DFT results

YHCl$_{2}$ [P6$_{3}$/mmc], uniaxial strain ε = +1% along [1$\bar{1}$00] / rVV10 / CBM effective mass: 0.81 m_0
Cu$_{3}$Y$_{3}$CdMg$_{2}$ [Amm2], ε$_{biax}$ = -2.25% in the (001) plane, all other strains zero / LDA / average DOS within approximately ±0.2 eV of the Fermi level: 0.793 states/eV per atom